Crystal  Symmetry  System  Functional  Remark  Result
B4N3P  P-6m2  -  SevenNet-l3i5+D3(BJ) (machine-learned potential)  doubtful: it relaxed to a cell whose proportions differ from the given one's by over 8%  C11 1383 GPa; C12 1515 GPa; C13 62.33 GPa; C33 83.89 GPa; C44 6.21 GPa
WRh  P-6m2  -  vdW-DF-C09  -  lowest zone-center optical phonon frequency (negative if imaginary) 141.0 cm^-1
fluorite-type PtAl2  -  same cell size and shape as PtGa2  PET-OMat-S (machine-learned potential)  -  compression modulus 107 GPa
MnFe2Ni intermetallic  C2/m  -  PET-OMat-S (machine-learned potential)  without LO-TO splitting  top zone-centre optical mode 272 cm^-1